compound & symmetry & theory & T$_c$ (anisotropic Eliashberg, r2SCAN) [K] & measured \\
\hline
Pt$_2$PbBi & P-6m2, No. 187 & anisotropic Eliashberg theory in r2SCAN & 0.7 & - \\
SrAuSi$_3$ & I4mm, No. 107 & anisotropic Eliashberg theory in r2SCAN & 1.5 & superconducting temperature = 1.6 K (BaNiSn3 type, polycrystal, zero magnetic field, electrical resistivity) \\
NaPt2H6 & P4/mmm & anisotropic Eliashberg theory in r2SCAN & 0.2 & - \\
Li$_2$Au$_3$Sn & P-3m1, No. 164 & anisotropic Eliashberg theory in r2SCAN & 1.6 & - \\
Hf$_3$Ge$_2$ & P4/mbm, No. 127 & anisotropic Eliashberg theory in r2SCAN & 1.0 & - \\
CaIrAl & Cmcm, No. 63 & anisotropic Eliashberg theory in r2SCAN & 0.3 & - \\
Ba$_2$Pt & R-3m, No. 166 & anisotropic Eliashberg theory in r2SCAN & 0.0 & - \\
Pt$_7$Ga & Fm-3m, No. 225 & anisotropic Eliashberg theory in r2SCAN & 1.8 & - \\